MS-B86bl run on (100) Rh3Ir surface (space group I4/mmm), 5.7 Å film finished: work function Φ = 4.96 eV
HISS run on ZrSc2N3, film with its surfaces parallel to the (001) planes, about 10 Å thick ({110} on the underlying cubic axes), with Al for the outermost Sc finished: theoretical band-gap energy = 0.00 eV